First-principles data

compound, case, functional, remark, result
"4-atom Ti cluster on bare TiN(111), ending in Ti", "most stable configuration found, no reaction with the surface", PBEsol, the same calculation in r2SCAN+rVV10 missed its lab check; includes a change of the slab's own moment; the slab's magnetism may be an artefact, binding energy per atom against isolated adatoms (positive if bound) 0.50 eV; energy to detach one atom as an isolated adatom 0.78 eV; energy per atom relative to the bulk metal 0.38 eV; binding energy per atom against free atoms (positive if bound) 5.45 eV; energy to split into adsorbed clusters of 2 and 2 atoms 1.06 eV
"2-atom Au cluster on Ru(0001), with a full layer of H in fcc hollows", "most stable configuration found, no reaction with the surface", RPBE, the same calculation in r2SCAN+rVV10 missed its lab check; rests on an intact structure that is metastable against reacting with the surface, binding energy per atom against isolated adatoms (positive if bound) 0.32 eV; energy to detach one atom as an isolated adatom 0.64 eV; energy per atom relative to the bulk metal 0.86 eV; binding energy per atom against free atoms (positive if bound) 1.59 eV